crystal	symmetry	system	method	energy in LDA above the mixture of its competing phases [meV per atom]
CuBe2	Fd-3m	compare: mixture	LDA against the same mixture	-29
Co₂CrO₆	C2/m	compare: mixture	LDA against the same mixture	-7
Zr₅Sb₄	P6₃/mcm	compare: mixture	LDA against the same mixture	38
SrIn₃	I4/mcm	compare: mixture	LDA against the same mixture	46
KNa(NO₂)₂	C2/m	compare: mixture	LDA against the same mixture	47
Co₃B	Pnma	compare: mixture	LDA against the same mixture	18
Na₂Sn₂O₃	I2₁3	compare: mixture	LDA against the same mixture	123
CaAu₂Ge₂	I4/mmm	compare: mixture	LDA against the same mixture	6
K₃NaB₃N₃	P3	compare: mixture	LDA against the same mixture	39
Na3TaTe4	I-43m	compare: mixture	LDA against the same mixture	117
LiPdH	P4/mmm	compare: mixture	LDA against the same mixture	2
La₃YI₂O₁₂Cl₂	P2₁2₁2	compare: mixture	LDA against the same mixture	23